Simulation summary

Formula & Case & Theory & Remark & Result \\
\hline
wurtzite aluminum nitride & Al-site Ca next to N-site S, charge 0, atom: S with 3 Al at 2.18 Å and 1 Ca at 2.47 Å, part of the defect & PBEsol ΔSCF on r2SCAN geometries & such values missed their lab check, which had only other elements & S 2p BE shift referenced to the sulfur-on-nitrogen defect with charge +1 -0.73 eV \\
a-Al$_{2}$O$_{3}$/ML-MoS$_{2}$ & S atom (bonded to 3 Mo at 2.39 Å; 3.1 Å from the defect's centre; 1.5 Å into the monolayer MoS2 from the interface) at an O dangling bond (backed by two Al) (charge -1; 1.1 Å into the amorphous Al2O3 from the interface) in a stack & HSE06 ΔSCF on HSE06+D3(BJ) geometries & atoms' shifts narrowly missed their lab check; one small model of the interface; includes a wider rearrangement of the stack & S 2p core-level shift vs. the average line in pristine monolayer MoS$_{2}$ -0.29 eV \\